Mo3Ga (100) deposited on ferroelectric orthorhombic ZrO2 (100) | r²SCAN+rVV10 with HSE06 band edges (remark: this method failed a lab check: a barrier's change between two metals on one substrate) | electron barrier: 1.60 eV | hole barrier: 3.90 eV
amorphous Hf0.9Dy0.1O1.95 on InP | r²SCAN with hybrid band edges (remark: a learned potential made the glass; this method failed its lab check; 4f levels left out) | electron barrier: 2.571 eV | hole barrier: 2.119 eV
Si (111)/WSi2 interface, with Zn segregation | r²SCAN with HSE06 band edges (remark: this method failed its lab check) | electron barrier: 0.82 eV | hole barrier: 0.30 eV
AlAs (110)/C49-TiSi2 interface | r²SCAN with HSE06 band edges (remark: this method failed a lab check: a barrier's change between two contacts on one III–V crystal; this method failed a lab check: a barrier's change between two nitrides or other such compounds on Si or Ge) | electron barrier: 0.65 eV | hole barrier: 1.35 eV
AlN (000-1)/Er2Pt interface | r²SCAN with HSE06 band edges (remark: this method failed its lab check; 4f levels left out) | electron barrier: 1.99 eV | hole barrier: 3.61 eV
CdZnTe2 (001)/Nb interface | r²SCAN with HSE06 band edges (remark: this method failed a lab check: a barrier's change between two contacts on one III–V crystal; this method failed a lab check: a barrier's change between two nitrides or other such compounds on Si or Ge) | electron barrier: 0.71 eV | hole barrier: 0.77 eV
WSi2 (110) deposited on trigonal La2O3 (0001) | r²SCAN+rVV10 with HSE06 band edges (remark: this method failed a lab check: a barrier's change between two metals on one substrate) | electron barrier: 1.96 eV | hole barrier: 3.32 eV
GaN (10-10)/CaGe interface | r²SCAN with HSE06 band edges (remark: this method failed its lab check) | electron barrier: 0.63 eV | hole barrier: 2.53 eV
CdTe (001)/TiN interface | r²SCAN with HSE06 band edges (remark: this method failed a lab check: a barrier's change between two contacts on one III–V crystal; this method failed a lab check: a barrier's change between two nitrides or other such compounds on Si or Ge) | electron barrier: 0.38 eV | hole barrier: 0.86 eV
AlB2 (0001) deposited on MgTiO3 (0001) | r²SCAN+rVV10 with HSE06 band edges (remark: this method failed a lab check: a barrier's change between two metals on one substrate) | electron barrier: 2.22 eV | hole barrier: 3.05 eV
Sn on Cd2SeTe(001) | r²SCAN with HSE06 band edges (remark: this method failed a lab check: a barrier's change between two contacts on one III–V crystal; this method failed a lab check: a barrier's change between two nitrides or other such compounds on Si or Ge) | electron barrier: 0.00 eV | hole barrier: 1.10 eV
Cmcm YGe(010) on Pnma LaYO3(100) | r²SCAN+rVV10 with HSE06 band edges (remark: this method failed a lab check: a barrier's change between two metals on one substrate) | electron barrier: 2.25 eV | hole barrier: 4.10 eV
GaN (000-1)/ZrIr3 interface | r²SCAN with HSE06 band edges (remark: this method failed its lab check) | electron barrier: 2.26 eV | hole barrier: 0.89 eV
monolayer h-BN on Pd(111) | r²SCAN+rVV10 with HSE06 band edges | electron barrier: 3.201 eV | hole barrier: 2.42 eV
CaAg (010) deposited on Nd2O2Se (0001) | r²SCAN+rVV10 with HSE06 band edges (remark: this method failed a lab check: a barrier's change between two metals on one substrate; 4f levels left out) | electron barrier: 0.30 eV | hole barrier: 2.68 eV
Ti2O3 (11-20) deposited on Te (10-10) | r²SCAN+rVV10 with HSE06 band edges (remark: this method failed a lab check: a barrier's change between two metals on one substrate) | electron barrier: 0.26 eV | hole barrier: 0.16 eV
B0.6Hf0.4O1.46N0.16/Si gate stack | r²SCAN with hybrid band edges (remark: a learned potential made the glass; this method failed its lab check) | electron barrier: 1.865 eV | hole barrier: 3.765 eV
NbO1.82N0.45/MoSe2 monolayer gate stack | r²SCAN with hybrid band edges (remark: a learned potential made the glass; this method failed its lab check) | electron barrier: -0.264 eV | hole barrier: 2.208 eV
WC (10-10) deposited on CdZnTe2 (001) [zincblende (100)] | r²SCAN+rVV10 with HSE06 band edges (remark: this method failed a lab check: a barrier's change between two metals on one substrate) | electron barrier: 1.00 eV | hole barrier: 0.53 eV
GaAs (001)/TaRu interface | r²SCAN with HSE06 band edges (remark: this method failed its lab check) | electron barrier: 0.69 eV | hole barrier: 0.54 eV
Si (001)/Zr2Si interface, with W segregation | r²SCAN with HSE06 band edges (remark: this method failed its lab check) | electron barrier: 0.29 eV | hole barrier: 0.83 eV
In2AsP (001)/Au interface | r²SCAN with HSE06 band edges (remark: this method failed a lab check: a barrier's change between two contacts on one III–V crystal; this method failed a lab check: a barrier's change between two nitrides or other such compounds on Si or Ge) | electron barrier: 0.06 eV | hole barrier: 0.69 eV
ZnTe (001)/YC2 interface | r²SCAN with HSE06 band edges (remark: this method failed its lab check) | electron barrier: 0.51 eV | hole barrier: 1.45 eV
Co2MnSi (110) deposited on Ga2Se3 (010) | r²SCAN+rVV10 with HSE06 band edges (remark: this method failed a lab check: a barrier's change between two metals on one substrate) | electron barrier: 0.57 eV | hole barrier: 1.49 eV
LaGa2 on Ge(001) | r²SCAN with HSE06 band edges (remark: this method failed its lab check) | electron barrier: 0.32 eV | hole barrier: 0.33 eV
O-terminated diamond (001)/LaIr5 interface | r²SCAN with HSE06 band edges (remark: this method failed its lab check) | electron barrier: 3.69 eV | hole barrier: 1.60 eV
Nb3Ge on 3C-SiC(110) | r²SCAN with HSE06 band edges (remark: this method failed its lab check) | electron barrier: 0.30 eV | hole barrier: 1.92 eV
ZnTiO3 (0001) (ilmenite structure) with an AgMg (110) overlayer | r²SCAN+rVV10 with HSE06 band edges | electron barrier: 0.84 eV
GaP (001)/HfGa2 interface | r²SCAN with HSE06 band edges (remark: this method failed its lab check) | electron barrier: 0.93 eV | hole barrier: 1.31 eV
SiGe (001)/Mo2B interface | r²SCAN with HSE06 band edges (remark: this method failed its lab check) | electron barrier: 0.60 eV | hole barrier: 0.44 eV
Pd3B (010) deposited on ferroelectric orthorhombic HfO2 (210) | r²SCAN+rVV10 with HSE06 band edges (remark: this method failed a lab check: a barrier's change between two metals on one substrate) | electron barrier: 2.61 eV | hole barrier: 3.43 eV
InAlP2 (001)/Ni interface | r²SCAN with HSE06 band edges (remark: this method failed a lab check: a barrier's change between two contacts on one III–V crystal; this method failed a lab check: a barrier's change between two nitrides or other such compounds on Si or Ge) | electron barrier: 1.07 eV | hole barrier: 1.16 eV